DFT results

## MgHgBi (space group F-43m, No. 216)
SevenNet-0 (machine-learned potential) results
polycrystalline P-wave velocity: 2.432 km/s
transverse elastic wave velocity in the polycrystal: 0.627 km/s
Debye temperature from elastic constants: 69.47 K

## Cd2Zn2Se2TeS (space group P3m1)
Stillinger-Weber (force field) results
cell volume per atom: 25.8 A^3/atom

## InGa2Bi3 (space group I-4m2, No. 119), (001) biaxial strain, ε = +3%
PBE results
strain component in the direction normal to (001): -3.371 %

## ordered Hg0.5Zn0.5S (space group P3m1, No. 156), (10-10) biaxial strain, ε = -1%
PBE+D3(BJ) results
lowest zone-centre optic mode frequency (negative when imaginary): 20.47 cm⁻¹

## platinum disulphide (PtS2) (space group P-3m1, No. 164), uniaxial strain ε = -0.8% along [1-100]
LDA results
strain energy E_s: 0.621 meV per atom
uniaxial stress σ (positive in tension): -1.501 GPa

## In2PSb (space group P3m1), P3m1 order with 50% unlike pairs
r2SCAN results
cell length a: 4.392 Å
c-axis length: 14.52 Å
D_calc: 5.235 g/cm3
avg. NN distance r_NN: 2.635 Å

## RuCo3 (space group R-3m, No. 166)
optB88-vdW results
D(E) averaged from about 0.2 eV below to about 0.2 eV above E_F: 1.380 states/eV per atom
average Fermi velocity: 3.043 10⁵ m/s
degree of spin polarisation around E_F: -31.49 %
max. atomic spin moment m_s: 1.559 μB

## HfWTi2O8 (space group Pmmm, No. 47)
PBEsol results
cell length a: 3.013 Å
length of lattice vector b: 6.587 Å
c-axis length: 6.718 Å
D_calc: 7.299 g/cm3
avg. NN distance r_NN: 1.977 Å